Simulation summary

We ran HSE12s on the (100) surface of InPS2Se2 [C2] (11.8 Å film) and found that its ionization potential (IP) is 6.62 eV.
When the (001) facet of cubic FeSeS [#198] (11.0 Å film) is calculated with r2SCAN, the ionization potential (IP) is 5.16 eV.
When the (101) facet of tetragonal Mn2GeSe4 [#121] (5.1 Å film) is calculated with LDA (remark: not the ground state), the ionization potential (IP) is 5.21 eV.
When the (11-20) facet of rhombohedral ordered Cd0.6Hg0.4Se [#160] (4.3 Å film) is calculated with HSEsol, the ionization potential (IP) is 6.11 eV.
When a sheet of NpSeO5 [P21/m] (2 layers) is calculated with HSE06+D3(BJ) (remark: doubtful: the result may owe much to the strain of another method's geometry), the ionization potential (IP) is 7.91 eV.
We ran r2SCAN on the (11-20) facet of trigonal NaCuBrI [#156] (4.3 Å film) and found that its ionization potential (IP) is 4.88 eV.
We ran r2SCAN on the (100) facet of orthorhombic Mg2ZnO3 [#36] (4.9 Å film) and found that its ionization potential (IP) is 5.33 eV.
We ran HSE06+D3 on a sheet of InBiS [C2/m] (1 layer) and found that its ionization potential (IP) is 5.11 eV.
We ran r²SCAN+D4 on a two-dimensional (2D) nanosheet of monoclinic ordered In2SSe1.5Te0.5 [#6] (2 layers) (remark: doubtful) and found that its ionization potential (IP) is 6.09 eV.
We ran PBEsol on the (100) facet of orthorhombic ordered Cd0.6Zn0.4Se0.4Te0.6 [#44] (6.5 Å film) and found that its ionization potential (IP) is 5.19 eV.
When a Bi-on-S substitution (next to 1 Sb) in a sheet of SbS2 (1 in 20) is calculated with PBEsol (remark: doubtful), the ionization potential (IP) is 4.43 eV.
We ran PBEsol on the (11-20) facet of trigonal SrCa2N2 [#164] (9.8 Å film) and found that its ionization potential (IP) is 2.83 eV.
When the (11-20) facet of trigonal Pb3Se2Te [#164] (8.8 Å film) is calculated with LDA, the ionization potential (IP) is 4.98 eV.
We ran rVV10 on a two-dimensional (2D) nanosheet of monoclinic ordered W0.6Mo0.4S2 [#8] (2 layers) (remark: doubtful) and found that its ionization potential (IP) is 5.48 eV.
We ran PBEsol on the (010) facet of monoclinic ordered Cs0.2Rb0.8F [#12] (8.0 Å film) and found that its ionization potential (IP) is 5.33 eV.
When the (100) facet of tetragonal AgSbS2 [#99] (11.0 Å film) is calculated with MS2, the ionization potential (IP) is 4.86 eV.
When a two-dimensional (2D) nanosheet of trigonal Hf2SnS6 [#162] (2 layers) is calculated with HSE06+D3, the ionization potential (IP) is 7.25 eV.
When the (100) facet of monoclinic In3P2As [#5] (18.9 Å film) is calculated with PBEsol+D3, the ionization potential (IP) is 4.95 eV.
When the (110) surface of BeZnS2 [Pmn21] (9.7 Å film) is calculated with TASK, the ionization potential (IP) is 5.77 eV.
We ran MGGAC on the (010) facet of monoclinic Ga3NAsSb [#8] (5.7 Å film) and found that its ionization potential (IP) is 5.52 eV.
When a sheet of NpI3 [Cmcm] (2 layers) is calculated with rVV10, the ionization potential (IP) is 5.07 eV.
When the (100) facet of tetragonal AgCuIn2S4 [#121] (14.1 Å film) is calculated with r2SCAN, the ionization potential (IP) is 6.05 eV.
When the (001) facet of orthorhombic Ba2PbF6 [#71] (19.2 Å film) is calculated with HISS, the ionization potential (IP) is 6.57 eV.
We ran HISS+SOC on the (010) surface of Pb4SnS4Se [Imm2] (8.9 Å film) and found that its ionization potential (IP) is 4.76 eV.
We ran LDA on the (010) facet of orthorhombic Ag2SiSeTe2 [#36] (11.1 Å film) and found that its ionization potential (IP) is 5.26 eV.
We ran PBEsol+D3(BJ) on the (100) facet of tetragonal BaLaS2F [#129] (8.3 Å film) and found that its ionization potential (IP) is 4.88 eV.
When a neutral Se monovacancy in a sheet of ordered InSe0.5S0.5 (32-atom cell) is calculated with HSE06 (remark: doubtful), the ionization potential (IP) is 6.03 eV.
We ran r2SCAN on the (11-20) facet of rhombohedral SrSn2As2 [#166] (4.2 Å film) and found that its ionization potential (IP) is 3.79 eV.
We ran LDA on the (010) surface of Zn2SeTe [Cm] (8.3 Å film) and found that its ionization potential (IP) is 5.53 eV.
We ran TASK on the (11-20) facet of rhombohedral CdInSbSe [#160] (11.2 Å film) and found that its ionization potential (IP) is 5.16 eV.
We ran HSE06 on a sheet of CoSeBr [C2/m] (1 layer) and found that its ionization potential (IP) is 6.54 eV.
We ran HISS on the (100) facet of orthorhombic Ca2ZrO4 [#55] (5.7 Å film) and found that its ionization potential (IP) is 6.53 eV.